Computed values

adsorbed tungsten cluster of 3 atoms on the clean Ti-terminated TiN(111) surface, minimum-energy configuration found, non-reacted with the surface / RPBE (remark: the same calculation in r2SCAN+rVV10 missed its lab check; the program warned about an electronic state; the slab's magnetism may be an artefact) / per-atom dissociation energy of the supported cluster into isolated adatoms 1.03 eV / E<sub>detach</sub> (one atom to an isolated adatom) 1.47 eV
Cu3 cluster on H-terminated Si(111) (one H per top Si atom), minimum-energy configuration found, non-reacted with the surface / r²SCAN+rVV10 (remark: this method missed its lab check; an atom lies within the surface; includes the cost of raising sunken adatoms to the surface; rests on an intact structure that is metastable against reacting with the surface) / per-atom dissociation energy of the supported cluster into isolated adatoms 0.14 eV / E<sub>detach</sub> (one atom to an isolated adatom) 0.66 eV
Mo_3 supported on the 0.25 ML (2×2) phase of hcp-bound O on Ru(0001), minimum-energy configuration found, non-reacted with the surface / PBEsol (remark: the same calculation in r2SCAN+rVV10 missed its lab check; rests on an intact structure that is metastable against reacting with the surface) / per-atom dissociation energy of the supported cluster into isolated adatoms 0.73 eV / E<sub>detach</sub> (one atom to an isolated adatom) 1.23 eV / E<sub>f</sub>/atom, referenced to the bulk metal 1.61 eV / binding energy per atom relative to free atoms (positive = bound) 5.51 eV
4 W atoms clustered on an α-cristobalite SiO<sub>2</sub>(101) surface having 4.9 single surface hydroxyls (one OH per Si) per nm², minimum-energy configuration found, non-reacted with the surface / HSE06+D3(BJ)//r²SCAN+rVV10 (remark: the same calculation in r2SCAN+rVV10 missed its lab check; may include a change of the surface itself; rests on an intact structure that is metastable against reacting with the surface) / per-atom dissociation energy of the supported cluster into isolated adatoms 3.35 eV / binding energy per atom relative to free atoms (positive = bound) 3.75 eV / splitting energy into 2-atom + 2-atom adsorbed clusters 5.34 eV
Ag_5 on single-layer MoS<sub>2</sub>, minimum-energy configuration found, non-reacted with the surface / r²SCAN+rVV10 (remark: this method missed its lab check; the program warned about an electronic state) / per-atom dissociation energy of the supported cluster into isolated adatoms 0.95 eV / E<sub>detach</sub> (one atom to an isolated adatom) 1.29 eV / E<sub>f</sub>/atom, referenced to the bulk metal 1.36 eV / binding energy per atom relative to free atoms (positive = bound) 1.81 eV / splitting energy into 3-atom + 2-atom adsorbed clusters 1.55 eV